DFT results

Formula	Symmetry	Case	Functional	Remark	Result
Cd1 Ni1 Sn2	P$\bar{3}$m1	(10$\bar{1}$0) facet, 7.3 Å thick film	vdW-DF2	-	average DOS within approximately ±0.2 eV of the Fermi level 0.665 states/eV per atom
Al3 Cu1 Pt1	P3m1	-	PET-OMAD-S (machine-learned potential)	-	formation energy from the elements -0.59 eV per atom
CdI2-type tin diselenide	-	ultrathin sheet, 2 ML	PET-OMat-S+D3(BJ) (machine-learned potential)	-	cleaving energy 0.39 J/m^2
Co1 Ni1 Si2	Pmc2$_{1}$	(010) facet, 5.8 Å thick film	r2SCAN	-	average DOS within approximately ±0.2 eV of the Fermi level 0.721 states/eV per atom
B20 CoSi	P213	(001) surface, 4.4 Å film	optB86b-vdW	doubtful: it includes the strain energy of another functional's geometry	surface formation energy 2.21 J/m^2
Zr2CN	R-3m	Hf substituting for Zr, 7.14% Hf	PBE	-	lattice constant a 3.287 Å; unit-cell edge length c 16.14 Å; mean dopant–neighbour distance over the 6 closest atoms 2.304 Å; change in average atomic volume -0.276 %
C1 Hf3 N3 Zr1	Amm2	-	PBE	-	theoretical E$_{gap}$ 0.00 eV
half-Heusler ZrCoSb	F-43m	Sn substituting for Sb, 1 in 8	r2SCAN	-	lattice constant a 6.072 Å; mean dopant–neighbour distance over the 4 closest atoms 2.654 Å; change in average atomic volume 0.310 %
orthorhombic magnesium silicon nitride	Pna2$_{1}$	-	CHGNet 0.3.0+D3(BJ) (machine-learned potential)	-	mean atomic volume 10.6 Å³/atom
WMoS3Se	P3m1	Fe substituting for Mo, 1 in 4	LDA	-	theoretical energy of the lowest unoccupied state relative to the highest occupied state 0.021 eV
Ga2AlAs3	P3m1	Si substituting for Ga (site 1 of 2), 1 in 8	r2SCAN	-	lattice constant a 4.026 Å; unit-cell edge length c 9.775 Å; mean dopant–neighbour distance over the 4 closest atoms 2.407 Å; change in average atomic volume 0.310 %
AlB2-type YB2	P6/mmm	neutral B vacancy, 24-atom cell, Y-rich	PBEsol	doubtful: it includes the strain energy of another functional's geometry	formation energy 1.29 eV
Al3 As2 P1	I$\bar{4}$m2	-	r2SCAN	-	harmonic mean of the directional hole effective masses 0.299 mₑ
Fe$_{2}$P (diiron phosphide)	P$\bar{6}$2m	neutral vacant phosphorus site (Va$_\text{P}$) (site 2 of 2), cell size N$_{atoms}$ = 27	optB88-vdW	-	average DOS within approximately ±0.4 eV of the Fermi level 0.923 states/eV per atom; spin polarisation near the Fermi level -31.19 %; net spin magnetic moment per cell 28.52 μB; highest spin magnetic moment among all atomic sites 2.233 μB
Ag2 La1 Mg1	-	(110)-cut slab, approximately 10 Å thick, indexed in the ordered unit cell, with Y on the outermost La sites	RPBE	-	vacuum work function 3.14 eV
SrTaO3	R-3m	-	r2SCAN	-	theoretical E$_{gap}$ 0.00 eV